Simulation summary

[DFT-r2SCAN] ZrTiSi in P-62m: net magnetization = 0.00 Bohr magnetons per atom